Calculated properties

DFT (r2SCAN) run on Ga dangling bond (backed by three N) with added O near the interface of SiO2 on the polar faces of GaN, in the GaN, 0.6 Å away from interface 1 with SiO2, gallium face (0001) (remark: one site in one model; the site was built around H, so may be tight; a lower structure may be missing; the passivant also bonds to other atoms; a nearby site is lower; a lower state of another sort isn't counted; not checked against measurements) finished: energy released on binding a free O atom, with the defect in charge state +1 both before and after = 2.39 eV, binding energy (BE) relative to gas-phase atomic O (EF − E_VBM = 0 in GaN, positive means bound) = 2.39 eV
hybrid DFT (HSE06) run on 2H-WSe2 [P63/mmc], Sn on Se's site, with the pure elements as reservoirs (remark: not checked against measurements) finished: ΔHf (EF = E_VBM + Eg/2) = 3.29 eV, defect charge state q (EF at midgap) = -1 e, defect formation energy of the +1 charge state for EF at the valence band edge = 3.37 eV, defect formation energy of the 0 charge state for EF at the valence band edge = 3.40 eV, defect formation energy of the -1 charge state for EF at the valence band edge = 4.05 eV, defect formation energy of the -2 charge state for EF at the valence band edge = 5.15 eV
DFT (r2SCAN) run on Pca2₁ HfO2 with Gd on 6.25% and Ta on 6.25% of the cation sites, stress-free, one Hf28Gd2Ta2O64 SQS, homogeneous ferroelectric reversal along the tetragonal-mediated path (remark: the same calculation in r2SCAN+rVV10 missed its lab check; real films switch at far lower fields) finished: Ec,int from the path's maximum slope, forward direction = 14.7 MV/cm, intrinsic coercive field from max. dE/dP along the path, backward switching = 15.9 MV/cm
r²SCAN ΔSCF on r²SCAN+rVV10 geometries run on uncovered (110) face of tungsten, C atom (bonded to 3 H and C; one of 2 alike) of intact adsorbed tricarbonyl(2,3-dimethylbutadiene)ruthenium, coverage = 0.88/nm2 (remark: its lab check passed, but had no case like this; at best metastable, as a reacted form is lower; a charge-transfer final state, so the main line may lie higher) finished: C 1s binding energy (referenced to the Fermi level, calibrated to one measured line) = 285.05 eV
scalar-relativistic LDA run on an isolated pair of neutral Tc and Os atoms, lowest electronic state found, relative to the separate atoms (remark: not checked against measurements) finished: interaction energy at a separation of 0.35 Å = 10840.5 eV, interaction energy at a separation of 0.4 Å = 7426.1 eV, interaction energy at a separation of 0.45 Å = 5163.3 eV, interaction energy at a separation of 0.5 Å = 3642.5 eV, interaction energy at a separation of 0.6 Å = 1952.3 eV, interaction energy at a separation of 0.7 Å = 1116.9 eV
r²SCAN+rVV10 run on monolayer SnSe in the SnS structure, at +2% strain along the armchair axis with the other axis held, in a form with the cell's two metals shifted opposite ways, on the polar form's lattice (remark: not checked against measurements) finished: energy relative to the polar phase = 80.85 meV per 4-atom cell
DFT (r2SCAN) run on interstitial oxygen near the interface between amorphous HfO2 and the underlying amorphous In3GaZn2O8, 5.8 Å into the amorphous In3GaZn2O8 from interface 2, bonded to 1 O at charge +2, bonded to 1 Ga + 2 In + 1 Zn at charge -2, Fermi level at the VBM of amorphous In3GaZn2O8, against O2 molecules (remark: one site in one model; the defect moves or rebonds away from this site; not converged with the cell's size; not checked against measurements) finished: formation energy for a defect charge of +1 = 1.19 eV, formation energy for a defect charge of -2 = 2.41 eV
HSE06-D3(BJ)//r²SCAN+rVV10 run on ZrF4 (bulk) [C2/c], etch reaction ZrF4(s) + 4 H2(g) → ZrH4(g) + 4 HF(g) (remark: only r2SCAN+rVV10 has a lab check's verdict) finished: overall reaction energy per removed atom = 11.23 eV
CCSD(T)//PBE0-D3(BJ) run on gas-phase reaction GeMe3(OMe) → GeHMe3 + HCHO (remark: not checked against measurements) finished: single-step enthalpy barrier at 298 K = 274.1 kJ mol⁻¹
one-shot HSE06 on r²SCAN+rVV10 orbitals and geometries run on Pca2_1 Hf0.5Zr0.5O2 (010) slab in vacuum (4 cation layers), P along c, Hf and Zr ordered on alternate planes, F substituted for 2 O per 27 Å² on each face, 2 F per O removed (remark: not checked against measurements) finished: bulk energy difference ΔE, parent phase minus monoclinic (P21/c) phase = 66.1 meV per cation
rev-vdW-DF2//r²SCAN+rVV10 run on bare Ru(0001), full inhibitor layer of N,N-dimethylaniline (bound by PhNMe2 → C8H10N* + ½ H2), 1.57 nm² cell, 1.9 molecules per nm² (remark: r2SCAN+rVV10 missed its lab check on layers' densities and losses) finished: mean energy of reaction per molecule = -2.27 eV, reaction energy for reinstating the most weakly bound molecule in the layer = -1.77 eV
optB88-vdW//rev-vdW-DF2 run on the reaction CH3C* → CH2C* + H* on Si-terminated PtSi(011) (axes b < a < c) (remark: not checked against measurements; the surface itself rearranges) finished: reaction energy for separately adsorbed reactants and products = -0.06 eV
r²SCAN+rVV10 run on BuSH adsorbed on fluorinated monoclinic HfO2(-111), with 18.3 F per nm², non-dissociative adsorption, θ = 0.76 nm⁻² (remark: the surface is metastable, as it has a lower form; a bond of the surface opens) finished: closest bonding distance of adsorbate S to surface Hf = 2.90 Å
DFT (PBEsol) run on A15 Mo3Ge (remark: not checked against measurements) finished: G/A (ballistic) across (001) = 0.815 ×10¹⁵ S/m², G/A (ballistic) across (110) = 0.784 ×10¹⁵ S/m², G/A (ballistic) across (111) = 0.784 ×10¹⁵ S/m², ⟨G/A⟩ in the ballistic limit, averaged over all plane normals = 0.796 ×10¹⁵ S/m²
optB88-vdW//rev-vdW-DF2 run on layer of adsorbed NH2 on N-terminated ε-TaN(10-11), slab area 1.12 × 10⁻¹⁴ cm² per cell (remark: not checked against measurements; at best metastable in rev-vdW-DF2; a forced packing, past saturation) finished: mean formation energy per adsorbate at 14.3 per nm², against NH3(g) and H2(g) = -0.33 eV
PBEsol on rescaled r²SCAN geometries run on moly disilicide [I4/mmm], freestanding NW (wire axis ∥ [100], D = 1.65 nm), 51-atom Mo17Si34 repeat unit (remark: functionals differ widely on its moments; its moments gain little, and may vanish with more k-points) finished: density of states at the Fermi level = 0.429 states/(eV atom)